Computed values

1. zircon-type ZrSiO4, point defect Rh_Si: DD-RSH-CAM (remark: less sure for a partly filled d or f shell) (0/+) level relative to the valence band maximum 2.37 eV, (0/+) level's depth below the conduction band minimum 5.63 eV, (−/0) level relative to the valence band maximum 3.92 eV, (−/0) level's depth below the conduction band minimum 4.08 eV, (2−/−) level relative to the valence band maximum 4.80 eV, (2−/−) level's depth below the conduction band minimum 3.20 eV
2. Mg3CdTe4 (space group P-43m), Ta on Mg's site, an ordered alloy: HSE06 hybrid DFT (remark: spin-orbit coupling matters here, and is left out; less sure for a partly filled d or f shell; the host's gap may be too narrow) (+/2+) level relative to the valence band maximum 0.67 eV, (+/2+) level's depth below the conduction band minimum 2.08 eV, (0/+) level relative to the valence band maximum 2.17 eV, (0/+) level's depth below the conduction band minimum 0.59 eV
3. silicon carbodiimide nitride (space group Aea2), point defect Ta_i: r2SCAN with HSE06 band edges + a polaron self-interaction correction (remark: a lower state may be missing; spin-orbit coupling matters here, and is left out; less sure for a partly filled d or f shell; the host's gap may be too narrow) (−/0) level relative to the valence band maximum 3.02 eV, (−/0) level's depth below the conduction band minimum 2.76 eV
4. monoclinic HfO2 (space group P21/c), W on Hf's site next to a vacancy of O, on the O site with 4 Hf neighbours at a mean 2.20 Å, net spin 1 μB at charge +1 and 2 μB at charge 0: DD-r2SCAN (0/+) level relative to the valence band maximum 4.09 eV, (0/+) level's depth below the conduction band minimum 2.49 eV
5. zirconium dioxide (space group Pca2_1), point defect Na_Zr: HSE06 hybrid DFT (remark: the host's gap may be too narrow) (−/+) level relative to the valence band maximum 1.28 eV, (−/+) level's depth below the conduction band minimum 4.24 eV
6. h-boron nitride, point defect B_N, total spin moment of 0 μB in the 0 charge state and 1 μB in the -1 charge state: HSE06 hybrid DFT (−/0) level relative to the valence band maximum 3.37 eV, (−/0) level's depth below the conduction band minimum 2.18 eV
7. Pd_i in a-SiCN:H ([H] = 39 at.%), averaged over cells with only the lowest-energy site of each counted: r2SCAN meta-GGA (remark: not checked against measurements; the glass is a bond-switching model) (0/2+) level relative to the valence band maximum 0.36 eV, (−/0) level relative to the valence band maximum 3.24 eV
8. an adatom of Au on free-standing monolayer TiS3: r2SCAN+rVV10+SOC (remark: depends on the cell's size; a carrier spreads over the cell; the same atoms are lower as another defect; such values missed their lab check) (0/+) level relative to the valence band maximum 0.20 eV, (0/+) level's depth below the conduction band minimum 0.31 eV, defect level ε(+1/0) with respect to the vacuum level -5.38 eV
9. zinc-blende gallium(III) phosphide, point defect Pt_Ga, total spin moment of 1 μB in the -2 charge state and 0 μB in the -3 charge state: DD-r2SCAN (3−/2−) level relative to the valence band maximum 2.10 eV, (3−/2−) level's depth below the conduction band minimum 0.26 eV
10. rhombohedral LAO, point defect P_La: HSE06 hybrid DFT (remark: r2SCAN misplaces the host's 4f levels; the host's gap may be too narrow) (0/2+) level relative to the valence band maximum 2.39 eV, (0/2+) level's depth below the conduction band minimum 3.09 eV
11. 2H-aluminum nitride, point defect Os_Al, total spin moment of 2 μB in the +3 charge state and 1 μB in the +2 charge state: r2SCAN meta-GGA (remark: this method missed its lab check) (2+/3+) level relative to the valence band maximum 0.15 eV, (2+/3+) level's depth below the conduction band minimum 4.75 eV
12. 4H-SiC (space group P63mc), Si on C's site next to interstitial H, on the hexagonal site of C, net spin 1 μB at charge 0 and 0 μB at charge -1, in a metastable form at charge -1: HISS (remark: one charge is never the lowest (negative U); this method missed its lab check) (−/0) level relative to the valence band maximum 2.07 eV, (−/0) level's depth below the conduction band minimum 1.61 eV
13. wurtzite gallium(III) nitride, V_Ga–Si_Ga center, ground-state configuration in each charge state: r2SCAN meta-GGA (remark: the spin is unsure; not checked against measurements) (−/0) level relative to the valence band maximum 1.03 eV, rate of change with pressure of ET − EV for the (0/-1) level 0 meV/GPa, shift per unit pressure of the (0/-1) trap depth measured from the conduction band edge, EC − ET 36 meV/GPa
14. C-type lanthana, point defect Ti_i: G₀W₀@r2SCAN + r2SCAN relaxation energies (remark: a lower state may be missing; less sure for a partly filled d or f shell; r2SCAN misplaces the host's 4f levels; an unsure finite-size correction; the host's gap may be too narrow; not converged with the cell's size; not checked against measurements) (3+/4+) level relative to the valence band maximum 3.36 eV
15. anatase (titania), point defect Zn_Ti, total spin moment of 1 μB in the -1 charge state and 0 μB in the -2 charge state: HSE06 hybrid DFT (remark: one charge is never the lowest (negative U)) (2−/−) level relative to the valence band maximum 1.03 eV, (2−/−) level's depth below the conduction band minimum 2.64 eV
16. Al7InN8 (space group Cm), point defect Au_i, alloy with an ordered atomic arrangement: DD-RSH-CAM (remark: a lower state may be missing; spin-orbit coupling matters here, and is left out; less sure for a partly filled d or f shell; this method missed its lab check) (−/+) level relative to the valence band maximum 4.68 eV, (−/+) level's depth below the conduction band minimum 0.54 eV